C14H12InN5O8 [Aea2] was studied in r2SCAN+rVV10, where its average electron effective mass equals 31.00 mₑ.
Cs2RbTlO3 [C2/m] was studied in r2SCAN+rVV10, where its cell volume per atom equals 24 Å³ per atom.
Within r2SCAN meta-GGA, IrMgZn₂ [Fm3̄m] is found to have an enthalpy of formation of -0.3 eV per atom.
Within r2SCAN meta-GGA, Ga₂InY₂ [P4/mbm] is found to have a mean Bader basin volume V_Bader of Y of 17.2 Å3, a mean Bader basin volume V_Bader of In of 29.4 Å3 and a mean Bader basin volume V_Bader of Ga of 25.3 Å3.
Au₄Ba₂In₃Sn [P4̄m2] was studied in r2SCAN meta-GGA, where its number of electrons in occupied 5p states per Ba atom equals 6.0, its occupied Ba 5p band centre relative to EF equals -13.86 eV, its number of electrons in occupied 5d states per Au atom equals 9.7, its occupied Au 5d band centre relative to EF equals -4.78 eV, its number of electrons in occupied 5s states per In atom equals 1.5 and its occupied In 5s band centre relative to EF equals -5.45 eV.
Within r2SCAN meta-GGA, AuGa₂PtSr [P4/nmm] is found to have a Sr-site Vzz of 1.90 ×10²¹ V/m², a η of the EFG at Sr of 0.00, a magnitude of the Sr quadrupole coupling constant of 14.0 MHz and a highest-frequency Sr NQR line of 2.34 MHz.
Within r2SCAN+U, Fe₃MnO₁₆P₄ [Pm] is found to have an average electron effective mass of 2.70 mₑ.
Within r2SCAN meta-GGA, AuNb₂S₄Sn [P3̄m1] is found to have an avg. Im ε_inter for λ from 800 to 2500 nm of 6.9.